DFT results

We ran rev-vdW-DF2//r2SCAN+rVV10 on the reaction Ge-H* + RuO4 → Ge-(RuO4·H)* on Si₀.₅Ge₀.₅(100) with OH on the Si end and H on the Ge end of each dimer, placed on alternate sides of the row (1.22 nm² supercell) (remark: r2SCAN+rVV10 missed its lab check on barriers; its electronic state is in doubt; one random arrangement of the alloy) and found that its energy of the transition state with respect to the separated reactants is -0.69 eV.

We ran transition-state theory on ωB97M-V//r2SCAN+rVV10 on tetrakis(ethylmethylamido)hafnium adsorbed on hydroxylated monoclinic HfO2(-111), with 2.3 terminal OH and 2.3 bridging OH per nm² (1.31 nm² cell) (remark: not checked against measurements) and found that its k_B T² d ln k_des/dT for molecular desorption at 250 °C is 2.57 eV, its log10[k_des,mol (s⁻¹)] at 150 °C is -5.4, its log10[k_des,mol (s⁻¹)] at 250 °C is 0.5, its log10[k_des,mol (s⁻¹)] at 350 °C is 4.4 and its log10[k_des,mol (s⁻¹)] at 450 °C is 7.3.

When RuO4 adsorbed on a full inhibitor layer of hexafluoroacetylacetone (enol) (bound by Hhfac → C5HO2F6* + ½ H2; 2.8 per nm²), less one molecule per cell, on pristine TiN(100) (1.78 nm² supercell, gas pressure 10 Pa) is calculated with transition-state theory on optB88-vdW//r2SCAN+rVV10 (remark: not checked against measurements; its electronic state is in doubt; with estimated vibrations), the log₁₀ of the equilibrium fractional surface coverage of the undissociated molecule at 250 °C, reactions excluded is 0.0.

When the reaction [C4H9S]* + Ru(EtCp)2 → EtCp* + [C4H9S]Ru(EtCp) (Ru(EtCp)2 = bis(ethylcyclopentadienyl)ruthenium) at a full inhibitor layer of butanethiol (bound by BuSH + OH* → C4H9S* + H2O; 5.5 per nm²) on hydroxylated wurtzite ZnO(0001) (5.6 bridging OH/nm²) (1.44 nm² supercell, gas pressure 10 Pa) is calculated with transition-state theory on optB88-vdW//r2SCAN+rVV10 (remark: not checked against measurements; from a constrained structure, not a true saddle; the final products' energy is unknown; the polar slab has an unscreened field; with estimated vibrations), the log10 of the net rate per site in s⁻¹ at 150 °C, for this reaction in the absence of competing ones is -99.2, the log10 of the net rate per site in s⁻¹ at 250 °C, for this reaction in the absence of competing ones is -80.4 and the log10 of the net rate per site in s⁻¹ at 350 °C, for this reaction in the absence of competing ones is -67.6.

When tris(acetylacetonato)ruthenium adsorbed on a full inhibitor layer of aniline (bound by aniline → C6H6N* + ½ H2; 1.9 per nm²) on clean ruthenium (0001) surface (1.57 nm² supercell) is calculated with transition-state theory on optB88-vdW//r2SCAN+rVV10 (remark: not checked against measurements; it binds more strongly between the inhibitors; rates may be too high at low temperature; with estimated vibrations), the k_B T² d ln k_des/dT for molecular desorption at 250 °C is 1.15 eV, the log10[k_des,mol (s⁻¹)] at 150 °C is 5.8, the log10[k_des,mol (s⁻¹)] at 250 °C is 8.5 and the log10[k_des,mol (s⁻¹)] at 350 °C is 10.3.

We ran transition-state theory on r2SCAN+rVV10 on the reaction [C6H6N]* + MoO2Cl2 → Cl* + [C6H6N]MoO2Cl at a full inhibitor layer of aniline (bound by aniline → C6H6N* + ½ H2; 3.9 per nm²) on Mo(110)-(2×1)-O (0.5 ML, threefold hollow sites) (1.82 nm² supercell, gas pressure 10 Pa) (remark: not checked against measurements; from a constrained structure, not a true saddle; with estimated vibrations) and found that its Arrhenius activation energy of the reaction from the adsorbed state at 400 °C is 1.52 eV, its log10 of the prefactor of the reaction from the adsorbed state in s⁻¹ at 400 °C is 11.0, its log10(k/s⁻¹) from the adsorbed state at 400 °C is -0.3, its log10 of the reverse rate constant in s⁻¹ at 400 °C is 2.7 and its log10 of the probability of reaction per gas-surface collision at 400 °C is -13.6.

When H2 adsorbed on disordered RuO2 layer on Ru(0001), with 3.8 OH per nm² (a model of ruthenium's native oxide), carrying the product of O-H* + MoO2Br2 → O-MoO2Br* + HBr (1.57 nm² supercell) is calculated with transition-state theory on optB88-vdW//r2SCAN+rVV10 (remark: not checked against measurements; its electronic state is in doubt; one patch of a glass that a learned potential made), the k_B T² d ln k_des/dT for molecular desorption at 250 °C is 0.02 eV, the log10[k_des,mol (s⁻¹)] at 150 °C is 12.5, the log10[k_des,mol (s⁻¹)] at 250 °C is 12.6, the log10[k_des,mol (s⁻¹)] at 350 °C is 12.6 and the log10[k_des,mol (s⁻¹)] at 450 °C is 12.6.

When the reaction MoCl5 → MoCl4* + Cl* at a full inhibitor layer of butanal (bound by butanal → C4H7O* + ½ H2; 6.1 per nm²), less one molecule per cell, on clean cobalt (0001) surface (1.47 nm² supercell, gas pressure 10 Pa) is calculated with transition-state theory on optB88-vdW//r2SCAN+rVV10 (remark: not checked against measurements; a higher saddle may lie on the way; its electronic state is in doubt; no saddle was found; the adsorbed precursor is ionized, so this holds only at about one per cell; the inhibitors move aside, over an unknown barrier; the product can fall back, so it assumes a further step that takes 1 s; the products lie above the transition state; the rate leaves out the wait in a deeper state, so may be far too fast; the reference layer relaxed to a lower form; with estimated vibrations), the log10 of the net rate per site in s⁻¹ at 250 °C, for this reaction in the absence of competing ones is -3.2, the log10 of the net rate per site in s⁻¹ at 400 °C, for this reaction in the absence of competing ones is -5.6 and the log10 of the net rate per site in s⁻¹ at 550 °C, for this reaction in the absence of competing ones is -7.1.

We ran transition-state theory on r2SCAN+rVV10 on bis(ethylcyclopentadienyl)ruthenium adsorbed on a full inhibitor layer of butanethiol (bound by BuSH → C4H9S* + ½ H2; 6.5 per nm²), less one molecule per cell, on pristine NiAl(110) (0.92 nm² supercell, gas pressure 10 Pa) (remark: not checked against measurements; the reference layer relaxed to a lower form; with estimated vibrations) and found that its log₁₀ of the equilibrium fractional surface coverage of the undissociated molecule at 250 °C, reactions excluded is -7.9.

When H2 adsorbed on amorphous MoO3 with 4.1 OH per nm² (a model of molybdenum's native oxide), carrying the product of O-H* + Ru(C6H6)(chd) → O-Ru(C6H6)(chd·H)* (1.46 nm² supercell) is calculated with HSE06-D3(BJ)//r2SCAN+rVV10 (remark: not checked against measurements; one patch of a glass that a learned potential made; the precursor's own reaction is doubtful), the adsorption energy for molecular (undissociated) adsorption, negative if favourable is -0.17 eV.

When the reaction Ru(EtCp)2 → Ru(EtCp)* + EtCp* (Ru(EtCp)2 = bis(ethylcyclopentadienyl)ruthenium) at a full inhibitor layer of aniline (bound by aniline → C6H6N* + H*; 2.7 per nm²), less one molecule per cell, on bare NiSi(010), in the setting Pnma, whose b is the shortest axis (1.13 nm² cell, gas at 10 Pa) is calculated with transition-state theory on r2SCAN+rVV10 (remark: not checked against measurements; crowded by its periodic images; from a constrained structure, not a true saddle; the slab has a lower form; with estimated vibrations), the log10 of the net rate per site in s⁻¹ at 150 °C, for this reaction in the absence of competing ones is 0.1, the log10 of the net rate per site in s⁻¹ at 250 °C, for this reaction in the absence of competing ones is -0.1 and the log10 of the net rate per site in s⁻¹ at 350 °C, for this reaction in the absence of competing ones is -0.5.

We ran rev-vdW-DF2//r2SCAN+rVV10 on the reaction C2H3O2* + H2 → AcOH + H* at a full inhibitor layer of acetic acid (bound by AcOH → C2H3O2* + ½ H2; 5.2 per nm²) on bare cubic TaN(100), distorted (1.54 nm² supercell) (remark: r2SCAN+rVV10 missed its lab check on layers' densities and losses; the ideal slab's distortion is peculiar to this cell) and found that its adsorbed-product state energy with respect to the isolated reactants is 0.93 eV.